Q: What does DFT (PBEsol) give for the (110) face of Zn₂OSe (space group No. 122) (slab thickness = 3.6 Å)?
A: The electron affinity is 3.60 eV.

Task: estimate the r2SCAN+D3(BJ) result for the (100) face of In₃Al₂N₂P₃ (space group No. 44) (slab thickness = 5.6 Å).
Answer: electron affinity 4.44 eV

Task: estimate the HISS result for the (001) face of K2NiF4-type Ca₂SiO₄ (slab thickness = 5.8 Å).
Answer: electron affinity 0.71 eV

Q: What does DFT (PBEsol) give for the (010) face of BaCaCdAsBi (space group No. 36) (slab thickness = 9.3 Å)?
A: The electron affinity is 1.78 eV.

Q: What does HSE06 hybrid DFT give for the (010) face of SnZnO₂ (space group No. 6) (slab thickness = 5.1 Å)?
A: The electron affinity is 3.22 eV.

Task: estimate the DFT (PBEsol) result for the (100) face of CsRbOsO₄ (space group No. 82) (slab thickness = 6.6 Å).
Answer: electron affinity 2.38 eV

Q: What does HSE06 hybrid DFT give for the (11-20) surface of GaSiO3 (space group P-31m) (7.0 Å film)?
A: The electron affinity is 3.45 eV.

Task: estimate the HSE06 hybrid DFT result for the (100) surface of RbNa2SbO4 (space group I-42m) (11.9 Å film).
Answer: electron affinity 3.16 eV

Task: estimate the DFT (PBEsol) result for the (11-20) face of TlBr (space group No. 194) (slab thickness = 11.2 Å).
Answer: electron affinity 3.14 eV

Q: What does HSE06 hybrid DFT give for the (001) face of pyroxene-type BiGaO₃ (slab thickness = 19.8 Å)?
A: The electron affinity is 2.38 eV.

Task: estimate the HSE06 hybrid DFT result for the (010) face of B₄P₂AsSb (space group No. 8) (slab thickness = 6.7 Å).
Answer: electron affinity 4.62 eV

Task: estimate the DFT-LDA result for a thin film exposing the (001) face of BaCaSn (~10 Å thick).
Answer: electron affinity 2.35 eV

Task: estimate the DFT (PBEsol) result for Cr substituting for Mn in a sheet of CaMnCl4 (1 in 6).
Answer: electron affinity 4.42 eV

Task: estimate the TASK result for the (111) face of Cs₂MnBr₆ (space group No. 225) (slab thickness = 12.2 Å).
Answer: electron affinity 5.67 eV

Q: What does rVV10 give for a sheet of GeSiS3 (space group P21/c) (1 layer)?
A: The electron affinity is 3.69 eV.

Q: What does r2SCAN meta-GGA give for a (100) film of MgCdZn4O6 (about 13 Å thick ({001} on the underlying tetragonal axes), with Sn for the outermost Zn)?
A: The electron affinity is 3.87 eV.